First-principles data

formula, space group, theory, remark, ΔH_f [eV per atom], measured
Sc4Ge2Br3Cl, Cm, r2SCAN meta-GGA, doubtful: it includes the strain energy of another functional's geometry, -1.6, -
Mg2Zn2S3Se, P3m1, DFT-LDA, -, -1.2, -
Al5N2As3, "R3m, #160", optB88-vdW, -, -0.7, -
AgSn, Pmma, PET-OMAD-S (machine-learned potential), -, 0.0, -
KCdSb, P63/mmc, HSE06 hybrid DFT, -, -0.5, -
LaMo2Ge2C, "P4/mmm, #123", GGA-PBEsol, -, -0.5, -
BaSrAuAg, "F-43m, #216", DFT-LDA, -, -0.4, -
AlGa2SbO7, Cm, r2SCAN meta-GGA, -, -2.0, -
Li3AgGe2O6, "P21, #4", GGA-PBEsol, -, -1.6, -
Ti2NbB2, "P4/mbm, #127", BEEF-vdW, -, -0.6, -
LaCuSi2, R-3m, vdW-DF3-opt1, doubtful: it includes the strain energy of another functional's geometry, -0.5, -
Ga4Al2As5Sb, "P3m1, #156", GGA-PBEsol, -, -0.3, -
mercury gallium selenide, "P-42m, #111", mBEEF, -, -0.5, -
Ca3Ti2O7, "I4/mmm, #139", r2SCAN+D3(BJ)-ATM, -, -3.4, Ca3Ti2O7 (Cmc21): formation enthalpy = -3950.5 kJ/mol (298 K)
CSi5, Imm2, GGA-PBEsol, -, 0.1, -
ordered Zr0.75Hf0.25Si, "Pm, #6", AM05, doubtful: it includes the strain energy of another functional's geometry, -1.0, -
ordered Mg0.75Hg0.25O, "R-3m, #166", r2SCAN meta-GGA, -, -2.3, -
SrAuAs, "P63/mmc, #194", MS-B86bl, -, -1.0, -
Ba4SbTe2I, "I4/mmm, #139", MS-PBEl, -, -1.7, -
HfSn3S5Se3, "R3m, #160", MACE-MPA-0 (machine-learned potential), -, -0.6, -
ordered YSc0.5In0.5N2, "Pmmm, #47", PET-MAD-S 1.6 (machine-learned potential), -, -1.5, -
ordered In0.25Al0.75Bi, "P3m1, #156", GGA-PBEsol, -, 0.1, -
W3NbC4, "P-6m2, #187", revTPSS, -, -0.3, -
Ca2AuSi, "Fm-3m, #225", GGA-PBEsol, -, -0.6, -
In3Al2As2NP2, "Cm, #8", PET-OMAD-S (machine-learned potential), -, -0.3, -
V6PdSi, "Pm-3, #200", DFT-LDA, -, -0.3, -
Ta2RhAl3, P63/mmc, rev-vdW-DF2, -, -0.5, -
Cd3Mg2STe4, R3m, r2SCAN+rVV10, doubtful: it includes the strain energy of another functional's geometry, -0.8, -
InAl2P3, "Cc, #9", PET-OMAD-S (machine-learned potential), -, -0.4, -
MoVS3Se, "P3m1, #156", HSE06+D3(BJ), -, -1.0, -
Zr2PtCuAl4, "Amm2, #38", GGA-PBEsol, -, -0.7, -
V3GeS8, Immm, HSE06 hybrid DFT, -, -0.7, -